Calculated properties

[DFT (r2SCAN)] carbon (C) (Fd-3m, cubic), Be at a substitutional site (BeC) (remark: this charge state isn't settled): nearest-neighbour distance d_NN of Be (neighbour: C), charge 0 = 1.60 Å, magnitude of the Be displacement from its lattice site for defect charge 0 = 0.15 Å